First-principles data

Compound; System; Functional; Strain-induced change in total energy [meV per atom]; Mean in-plane stress (negative in compression) [GPa]
87R-SiC; (11-20) plane strained biaxially by -1.2%; r2SCAN; 5.428; -7.126